Simulation summary

When BeCaPH (space group P3m1, #156) is calculated with r²SCAN, the me* is 0.54 m_0.
When C6H10S2 (space group P21/c) (+0.75% biaxial strain in the (001) plane) is calculated with r2SCAN+D3(BJ) (remark: doubtful), the me* is 0.86 m_0.
When C20H16Br2 (space group P-1, #2) (ε_biax = -0.8% in the (001) plane) is calculated with r2SCAN+rVV10, the me* is 1.45 m_0.
We ran SG4 on Al7P4Sb3 (space group R3, #146) (ε_biax = -2% in the (11-20) plane) and found that its me* is 0.30 m_0.
We ran GGA-PBEsol on a 2D form of ScSbSe3 (biaxial in-plane strain ε = +1.6%) and found that its me* is 0.19 m_0.
We ran HSE on CdSiP2 (cadmium silicon diphosphide) (space group I-42d, #122) (ε_biax = -1.5% in the (001) plane) and found that its me* is 0.32 m_0.
We ran r²SCAN on the silver thallium manganese telluride AgTlMnTe2 (space group F222, #22) (remark: doubtful) and found that its me* is 0.35 m_0.
We ran GGA-PBEsol on Sb2TeO6 (space group Aea2, #41) and found that its me* is 0.76 m_0.
We ran r²SCAN on HgPb2STeSe (space group Cm, #8) and found that its me* is 0.21 m_0.
We ran LDA (VWN) on Na2SrSe2 (space group P-3m1) and found that its me* is 0.21 m_0.
When Na2CdSiSeS3 (space group P2) is calculated with r²SCAN, the me* is 0.31 m_0.
When TaYN2O (space group Pmc2_1, #26) is calculated with SOGGA (remark: doubtful), the me* is 0.99 m_0.